Computed values

compound; symmetry; system; theory; remark; local magnetic moment on Si in the site adjacent to the fault plane [μB]; magnetic moment of Si far from the fault [μB]
ruthenium aluminide (RuAl); Pm-3m, #221; Si on Al's site at the top of the slip by [001] on (110); DFT-r2SCAN; this method probably overstates the magnetism; 0.01; 0.00